formula  space group  functional  volume per atom [Å³/atom]
AgMoF₈  I4̄m2, No. 119  r2SCAN+U  13.6